First-principles data

At the GGA-PBEsol level, a Nb dopant on a Zn site (site 4 of 5) in 15R-ZnS (R3m, No. 160) (6.67% Nb doping) (remark: doubtful: the moment doesn't fit the electron count, so bands are partly filled on this k-mesh) shows a total spin magnetic moment of the cell of 1.501 μB and a largest on-site spin moment of 0.927 μB. At the r2SCAN meta-GGA level, a Se dopant on a Sb site in orthorhombic K2AgSb (Cmcm, No. 63) (8.33% Se doping) shows an a of 10.44 Å, a b of 8.316 Å, a unit-cell edge length c of 6.255 Å, an avg. dopant–NN distance (2 neighbors) of 2.630 Å and a volume change per atom of -0.963 %. At the r2SCAN+SOC level, a neutral missing Sc atom in tetragonal ScTi2PtN (I4/mcm, No. 140) (supercell size: 30 atoms, reference: pure elements) (remark: doubtful: it includes the strain energy of another functional's geometry) shows a formation energy of 4.01 eV. According to evGW@r2SCAN, orthorhombic CaIn2O4 (Cmcm, No. 63) has a computed bandgap energy of 3.71 eV. Measurements on CaIn2O4 (Pnma) find a band gap of 3.2 eV (powder, approximate, RuO2-loaded photocatalyst).